With harmonic transition-state theory on r²SCAN+rVV10//rev-vdW-DF2, we obtain for the reaction HCOOH* → HCOO* + H* on Ru(0001) precovered with 2.5 acac per nm² (1.59 nm² cell, acac: acetylacetonate) (remark: the same calculation in rev-vdW-DF2 missed its lab check on clean surfaces' barriers) a log10 of the forward rate constant in s⁻¹ (200 °C) of 10.6, a log10 of the forward rate constant in s⁻¹ (300 °C) of 11.2, a log10 of the forward rate constant in s⁻¹ (400 °C) of 11.7 and a log10 of the backward rate constant in s⁻¹ (300 °C, per site at unit coverages) of -2.1.